Calculated properties

Ba<sub>2</sub>PbAs<sub>2</sub> (#36); r2SCAN+D3(BJ) (remark: doubtful: it includes the strain energy of another functional's geometry); formation energy per atom: -1.0 eV per atom
GeSSe (P3m1); LDA; cell volume per atom: 20 Å³ per atom
Cd<sub>3</sub>SeTe<sub>2</sub> (#8), +1% strain along the [001] axis, no transverse cell relaxation; PBEsol; theoretical minimum vertical band gap: 0.435 eV
TiSi<sub>2</sub>O<sub>6</sub> (#5), under 7.5 GPa; SevenNet-0 (machine-learned potential); cell volume per atom: 12 Å³ per atom